r2SCAN run on (110) C15 LaOs₂ surface (space group Fd-3m) finished: surface energy = 1.6 J/m²
r2SCAN run on Zr3Pd4Cd (space group Im-3m), (110) surface finished: surface energy = 1.3 J/m²
r2SCAN run on (010) NbNiB surface (space group Cmcm), without spin polarization finished: surface energy = 3.0 J/m²
r2SCAN run on (10-11) ScMgIn surface (space group P3m1) finished: surface energy = 1.1 J/m²
r2SCAN run on hydrophilite (calcium chloride), (010) slab finished: surface energy = 0.3 J/m²
r2SCAN run on (001) alpha-molybdenum disilicide surface (space group I4/mmm) finished: surface energy = 2.5 J/m²
r2SCAN run on (211) W₄CoSi surface (space group I422) finished: surface energy = 3.1 J/m²
r2SCAN run on LuNi (space group Cmcm), (010) surface, no spin finished: surface energy = 1.1 J/m²
r2SCAN run on (111) Ti₃ZnSb₂ surface (space group P-4m2) (remark: perhaps lowered by a distortion) finished: surface energy = 0.9 J/m²
r²SCAN+rVV10 run on SmN (space group Fm-3m), (100) surface finished: surface energy = 1.2 J/m²
r2SCAN run on (10-10) HfZrP surface (space group P6₃mc), same facet, different termination (remark: perhaps lowered by a distortion) finished: surface energy = 1.5 J/m²
PBE run on (110) La₂Sb surface (space group I4/mmm) finished: surface energy = 0.8 J/m²
r2SCAN run on (331) ScTiRh₂ surface (space group Fm-3m) finished: surface energy = 1.8 J/m²
r2SCAN run on CsCl-type LaZn (space group Pm-3m), (111) surface finished: surface energy = 1.0 J/m²
r2SCAN run on (112) HfCo₂Si₂ surface (space group I4/mmm), without spin polarization finished: surface energy = 2.4 J/m²
r2SCAN run on Mn2Co2N (space group P4/mmm), (101) surface finished: surface energy = 2.1 J/m²
r2SCAN run on YNi2 (space group P6/mmm), (0001) surface finished: surface energy = 1.7 J/m²
r2SCAN run on Ta4CoIr (space group I422), (101) surface, no spin finished: surface energy = 2.9 J/m²
r2SCAN run on (100) Ti₆AgAu surface (space group Pm-3) finished: surface energy = 2.1 J/m²
r2SCAN run on (10-11) hcp technetium surface (space group P6₃/mmc) finished: surface energy = 3.0 J/m²
r2SCAN run on (111) L12 Zr₃Al surface finished: surface energy = 1.8 J/m²
r2SCAN run on (102) MgOsSi surface (space group Pnma) finished: surface energy = 1.7 J/m²
r2SCAN run on Sr₂TiO₄ (strontium orthotitanate) (space group P2₁/c), (10-3) slab finished: surface energy = 0.9 J/m²
r2SCAN run on (111) ZrNbRe₂ surface (space group Fm-3m) finished: surface energy = 3.1 J/m²
r2SCAN run on YWC2 (space group Pnma), (001) surface finished: surface energy = 1.8 J/m²
r2SCAN run on (111) AuCu3-type YSn₃ surface (space group Pm-3m) finished: surface energy = 0.4 J/m²
r2SCAN run on (0001) delta-Pd₂Al₃ surface (space group P-3m1) finished: surface energy = 1.6 J/m²
r2SCAN run on (331) Sc₂OsRh surface (space group Fm-3m) finished: surface energy = 2.3 J/m²
r2SCAN run on (013) NbNiIr surface (space group Imm2), without spin polarization finished: surface energy = 2.5 J/m²
r2SCAN run on (0001) LiNdTeS surface (space group R-3m), same facet, different termination (remark: may be polar) finished: surface energy = 0.7 J/m²
r2SCAN run on (010) Pd₃B surface (space group Pnma) finished: surface energy = 1.6 J/m²
r2SCAN run on (331) YCd₃ surface (space group Fm-3m) finished: surface energy = 0.9 J/m²